1. Mo3Er (P4/nmm): r2SCAN (remark: 4f levels left out) calculated band gap 0.0 eV
2. SnCr2BaS5 (I4/mmm): r2SCAN largest atomic moment 2.52 μB, magnetisation 0.00 T, size of the spin polarisation at Fermi level 0.00 %, lead of parallel spins over the best other order -23 meV per magnetic atom
3. HfMn3SrN5 (C2/c): r2SCAN largest atomic moment 2.99 μB, magnetisation 0.00 T, lead of parallel spins over the best other order -230 meV per magnetic atom
4. PdRh2Nb (R-3m): r2SCAN formation energy -0.5 eV/atom